[optB88-vdW] tetragonal V2CrIr9 [P4/mmm, tetragonal]: density of states within about 0.4 eV of the Fermi level = 0.756 states/eV per atom, spin polarisation near the Fermi level = 24.45 %, largest spin moment on one atom = 1.733 μB
[PBEsol] tetragonal YbMn2Pb2 [I4/mmm, tetragonal] (remark: not the ground state; 4f moments left out): largest spin moment on one atom = 2.763 μB